Simulation summary

Formula & Space group & Case & Theory & Remark & Result \\
\hline
TaN & P-6m2 & Mn migration by the interstitial mechanism & optB86b-vdW on r2SCAN geometries & not checked against measurements & migration barrier within the (001) plane 3.56 eV; upper bound on the barrier to 3D long-range migration, E_m 3.62 eV; transition-state solution energy of Mn, highest saddle, vs. elemental bulk Mn 11.04 eV \\
CMo₂ & Pbcn & germanium diffusion via vacancies, on the Mo site, paired with a V_Mo, axes a < c < b & RPBE on r2SCAN geometries & not checked against measurements & solute–vacancy binding enthalpy at 0 K (positive when the pair is bound) 1.10 eV \\
wurtzite GaN & P63mc & Be on Ga's site next to Zn on Ga's site, net spin 1 μB at charge +1 and 0 μB at charge 0 & HSE & one charge is never the lowest (negative U); such energies were too low in their lab check & vertical emission energy for radiative capture of an electron by the defect in charge state +1 1.49 eV; vertical photoionization energy for hole emission from charge state +1 1.72 eV \\
wurtzite AlN & - & gallium substituting for aluminum adjacent to zirconium substituting for aluminum, charge 0, spin 1/2, about Cs symmetry, nucleus: Al with 4 N at 1.87 to 1.93 Å, 2.93 Å from the atom with the most spin, mean of 2 alike & DD-PBE0 on HSE06 geometries & the isotropic part lacks core polarization & a_iso(²⁷Al) 4.51 MHz; ²⁷Al anisotropic hyperfine constant b (A∥ = a + 2b) -0.64 MHz \\
zinc-blende AsGa & - & nitrogen substituting for arsenic adjacent to tin substituting for gallium, charge 0, spin 1/2, about C3v symmetry, nucleus: N with 3 Ga at 2.03 Å and 1 Sn at 2.37 Å, part of the defect and with the most spin & r2SCAN on HSE06 geometries & a mean over unlike nuclei or directions; in a test radical the isotropic part was over 25% off the all-electron value & ¹⁴N Fermi contact hyperfine constant 120 MHz; nitrogen-14 anisotropic hyperfine parameter (A∥ − a)/2 7.79 MHz \\
amorphous gallium-zinc oxide (5:1 Ga:Zn) & - & O atom (neighbours Ga at 1.83 Å (which has 4 O), Zn at 1.91 Å (3 O), Ga at 1.99 Å (5 O); 2.87 Å from the defect) at an O vacancy holding one H (charge +1; as H on metal; the missing O was bonded to 2 Ga and 1 Zn; nearest metals Ga at 2.0 Å, Ga at 2.0 Å, Zn at 2.6 Å, Ga at 3.1 Å and Ga at 3.3 Å) & r2SCAN ΔSCF & not checked against measurements; a learned potential made the glass; without the cell's charged background, about 0.2 eV higher per unit of positive charge & ΔE_B(O 1s) with respect to the pristine-film O average 0.23 eV \\
gaseous Si(iBu)Cl3 & - & name: trichloro(isobutyl)silane & G0W0@ωB97X-D3(BJ)//ωB97X-D3(BJ) & - & binding energy of occupied level 1, counted from the highest, with levels of like energy grouped 11.2 eV; binding energy of occupied level 2, counted from the highest, with levels of like energy grouped 11.8 eV; binding energy of occupied level 3, counted from the highest, with levels of like energy grouped 12.0 eV; binding energy of occupied level 4, counted from the highest, with levels of like energy grouped 12.3 eV; binding energy of occupied level 5, counted from the highest, with levels of like energy grouped 12.6 eV; binding energy of occupied level 6, counted from the highest, with levels of like energy grouped 12.7 eV \\
Ga₂O₃ with an amorphous structure & - & O atom (bonded to 3 Ga; 2.45 Å from the defect) at an O vacancy holding one H (charge +1; as H on metal; the missing O was bonded to 3 Ga; nearest metals Ga at 2.0 Å, Ga at 2.0 Å, Ga at 2.2 Å, Ga at 3.1 Å and Ga at 3.3 Å) & r²SCAN & not checked against measurements; a learned potential made the glass; without the cell's charged background, about 0.2 eV higher per unit of positive charge; with the core hole its sign may differ & O 1s BE shift (initial state only) vs. mean O BE of the defect-free film 0.90 eV; O 1s binding energy shift without final-state effects, relative to the same atom in the absence of the defect 0.76 eV \\
thermal ALD of Ru on Ru(10-11) from Ru(dmbd)(CO)3, then HCOOH & - & doses: 10 Pa for 2 s then 100 Pa for 10 s, with 5 s purges, dmbd: 2,3-dimethylbutadiene & a mean-field microkinetic model on rev-vdW-DF2 (worse than guessing on published processes) & this model missed its lab check; the precursor already loosens a ligand as it lands; the model has no sink for the precursor's carbon, so any that stays limits growth; self-limited growth, with solid C favoured & net per-cycle Ru growth at 300 °C 2.5 atoms/nm² \\
an O vacancy near the interface of orthorhombic Hf0.5Zr0.5O2(100) on amorphous Al2O3 & - & 1.9 Å into the amorphous Al2O3 from interface 2, at a site bonded to 3 Al & TASK & one site in one model; not converged with the cell's size; a lower structure may be missing; the same calculation in HSE06 missed its lab check & trap level E_t(+2/0) referenced to E_V of orthorhombic Hf₀.₅Zr₀.₅O₂ 3.38 eV \\
gas-phase ligand exchange between TiHF₃ and SiH₄ to form TiH₂F₂ and SiH₃F & - & - & CCSD(T)//ωB97X-D3(BJ) & not checked against measurements; the saddle lies below the separated products; its basis overbinds saddles with such heavy atoms, so the barrier is probably too low & activation enthalpy at 298 K relative to the separated reactants on the singlet surface 80.4 kJ/mol \\
product complex of the gas-phase abstraction Ir(Me-amd)(CO)2 + O → Ir(CH3NC(CH3)NCH2)(CO)2 + OH & - & triplet; Me-amd: N,N'-dimethylacetamidinate & ωB97M-V//ωB97X-D3(BJ) & not checked against measurements & enthalpy relative to the separated reactants at 298 K -181.3 kJ/mol \\
homogeneous gas-phase protolytic reaction between Ni(CH₂CHCH₂)₂ and PH₃ producing Ni(CH₂CHCH₂)(PH₂) and CH₃CHCH₂ & - & - & ωB97X-D3(BJ) & - & internuclear separation of the reacting Ni–C bond in the first reactant 1.97 Å; MBO of the reacting Ni–C bond in reactant 1 1.75; Hirshfeld charge q_Ni in reactant 1 0.10 e; separation between the H and P atoms of the second reactant's reacting bond 1.42 Å; Mayer bond order (MBO) of the reactive H–P bond in the second reactant 0.98 \\
W(110) + 14.2 Br/nm² (adsorbed on the bare surface) & - & reaction HBr(g) → Br(surface) + 1/2 H2(g), 0.85 nm² surface cell & RPBE//r2SCAN+rVV10 & r2SCAN+rVV10 missed its lab check; a rebuilt layer, which a real surface needn't reach & average reaction energy from zero to this coverage -0.48 eV \\
interstitial H near the interface between nitrided SiO₂ and the (112̄0) face of 4H-SiC & - & d = 2.3 Å from interface 1 into a-SiO₂, bonding: 1 N (q = +1), 1 Si (q = -1) & HSE & one site in one model; its depth differs with its charge; this method missed its lab check & (+1/-1) charge transition level above the VBM of 4H-SiC 2.75 eV; +1/-1 ionization level below the CBM of 4H-SiC 0.39 eV; ε(+1/-1) − E_VBM, a-SiO₂ 5.29 eV; conduction band minimum of amorphous SiO₂ minus the (+1/-1) charge transition level 2.18 eV \\
Si(110) surface with all other sites capped by H & - & gain peak (mostly the symmetric As-H stretch of AsH2 bonded to Ge) in the infrared difference spectrum (after less before, reacting groups only, field normal to the surface, 20 cm-1 line width) of the step AsH3(g) → AsH2* + H* (at two bonded surface atoms (bare Ge and bare Ge)), cell area 1.3 nm² & r2SCAN+rVV10 & the product may have lower forms & harmonic wavenumber 2165 cm-1 \\